DFT results

[rev-vdW-DF2] adsorbed Al(CH3)2ClF on Al/Ru-terminated RuAl(110) (remark: an adsorbate has partly split): shortest F–Al bond length between adsorbate and surface = 2.00 Å, maximum Al-C bond length within the adsorbate = 2.38 Å, d(C–H) in the adsorbate = 1.19 Å, d(Al–Cl) in the adsorbate = 2.83 Å, d(Al–F) in the adsorbate = 1.81 Å